1. InPO4 in Cmmm, +5.4% shear, axes [010] and [100]: hybrid DFT (HSE06) calculated electronic band gap 3.20 eV; vs observed: unstrained InPO4 (orthorhombic, Cmcm): band gap 4.5 eV